First-principles data

Q: What does r2SCAN+rVV10 give for a surface Al atom (bonded to 3 O, and to N of the adsorbate; 0.3 Å above the adsorbate-free surface's top heavy atom) beside intact adsorbed pyridine on clean α-Al2O3(0001) slab (adsorbed at a surface density of 0.73 × 10¹⁴ per cm²)?
A: The Al–O bond length is 1.72 Å and the aluminum–nitrogen bond distance to the adsorbate is 1.95 Å.